Simulation summary

1. InAgZr2 (P4/mmm), Cu replacing Ag, 1 in 8: PET-OMAD-S (machine-learned potential) ΔE_sub 0.06 eV
2. CuRhCa3 (Pmmn), (001) slab, 12.9 Å film: r²SCAN average nearest-neighbor distance 2.751 Å, film thickness measured between the outermost atomic centers 11.69 Å, closest atom–atom distance 2.447 Å